Calculated properties

r2SCAN+rVV10 run on tetragonal magnesium peroxide (MgO2) [I4/mcm] finished: density = 3.65 g/cm³, energy above competing phases = 321 meV/atom, cohesive energy = 4.22 eV/atom [experiment: MgO2 (Pa-3): density 3.3 g/cm³, cohesive energy 303.6 kcal/mol (single crystal, atomization enthalpy at 298.15 K)]
r2SCAN with spin-orbit coupling run on tetragonal TaBaLiSe4 [I-4] finished: spin splitting at the valence edge in r2SCAN = 6 meV, Rashba coefficient of the valence edge in r2SCAN = 0.17 eV Å, share of the valence edge's spins on one axis in r2SCAN = 50 %, overall share of the valence edge's spins on one axis in r2SCAN = 50 %, spin splitting at the conduction edge in r2SCAN = 15 meV